Compound & Space group & Method & Formation energy per atom [eV/atom] \\
\hline
GaInBN3 & Cmcm & rev-vdW-DF2 & -0.09 \\